At the WC level, TiCoPtAl (space group F-43m) ([001] axis strained uniaxially by +2.4%) shows an average volume per atom of 14 Å3/atom.
At the HSE06 hybrid DFT level, InAlB2N4 (space group P3m1) shows a calculated band-gap energy of 2.0 eV.
According to SCAN, Y3CuAg2Al3 (space group P-62m) has a calculated band-gap energy of 0.0 eV.
According to r2SCAN meta-GGA, Ta3Ni (space group Pm-3n) has an average volume per atom of 16 Å3/atom.
According to SG4, KIn3As2Se2 (space group P-4m2) has a directionally averaged hole effective mass (harmonic mean) of 0.504 m0.
According to DFT (PBEsol), CaLaScCu6 (space group P6/mmm) has a lowest q = 0 optical phonon frequency ν_opt (minus sign if imaginary) of -45.33 1/cm.
At the DFT-LDA level, spinel zirconium(IV) nitride (remark: doubtful: it includes the strain energy of another functional's geometry) shows a total-energy difference E − E_I-43d of 97.92 meV/atom.
At the DFT (PBEsol) level, Ti2Ge2Te7 (space group C2/m) shows a ρ_calc of 5.954 g/cm³, an average nearest-neighbor distance ⟨d_NN⟩ of 2.743 Å, a lattice parameter along the a axis of 6.745 Å, a b-axis length of 12.29 Å, a c lattice constant of 7.853 Å and a β angle of the conventional unit cell of 103.7 °.